compound; space group; case; theory; remark; result
Rb₂LiCoF₆; P1̄; -; r²SCAN+U; -; V/N 14.1 Å^3/atom
CaGa₂O(BO₃)₂; R32; -; DFT (r2SCAN); -; "ρ 3.15 g/cm^3; signed distance to the hull of all other phases (positive above) 47 meV per atom; energy of cohesion 5.87 eV atom⁻¹"
NaAlS2; R-3m; -; hybrid DFT (HSE06); -; theoretical Eg 3.56 eV
TlLaMo₂O₈; I4̄; -; r²SCANh; -; ΔHf -2.41 eV atom⁻¹
Ba₂CoGeO₆; P2₁; -; r²SCAN+U; -; ΔHf -2.19 eV atom⁻¹
MnInCl₃; R3̄; -; r²SCAN+rVV10; -; V/N 27.5 Å^3/atom
Cs₃CuCoO₅; P1̄; -; DFT (r2SCAN); -; net magnetic moment μ 0.50 μB per atom
Tl₂Pt₃S₄; P2/m; -; r²SCAN+rVV10; -; V/N 21.2 Å^3/atom
La2CoRuO6; R-3; -; r²SCAN+U; -; ΔHf -2.59 eV atom⁻¹
Mn2GeTe3; R-3m; -; hybrid DFT (HSE06); -; theoretical Eg 0.73 eV
Na₂NiFeO₄; Pc; -; r²SCAN+U; the magnetic order is undecided; net magnetic moment μ 0.75 μB per atom
LaAgGa₂; Cmcm; no spin; r²SCAN+rVV10; -; theoretical Eg 0.00 eV